DFT results

hydrogenated amorphous silicon carbide (SiC:H) with 42% H (modelled as Si40C44H60), reaction Si-H + H2 → Si-H + H2 of one molecule with one Si-H bond, at one 1.5 Å bond picked for a low product, with the attacked Si bonded to 1 H and 3 C, and the leaving H to 1 Si, in the product | r2SCAN+rVV10 (remark: the glass is a bond-switching model) | distance between the attacked Si and the attacking H of the molecule: 1.50 Å
OSG network (SiCOH) of composition Si30C10O55H30 with a third as many CH3 groups as silicon atoms, reaction Si-CH3 + H2 → Si-H + CH4 of one molecule with one Si-CH3 bond, at one 1.83 Å bond picked for a low product, with the attacked Si bonded to 3 O and 1 C, and the leaving C to 3 H and 1 Si at angles of 110°, 111° and 112° to the bond, in the product | r2SCAN+rVV10 (remark: the glass is a bond-switching model) | distance between the attacked Si and the attacking H of the molecule: 1.46 Å